First-principles data

AlZn$_{7}$Y$_{2}$ (space group #115) was studied in DFT-r2SCAN, where its volume-normalised absorption cross-section of a small spherical particle in water over 400–700 nm equals 20 μm²/μm³ and its volume-normalised absorption cross-section of a small spherical particle in water over 700–1350 nm equals 5.4 μm²/μm³.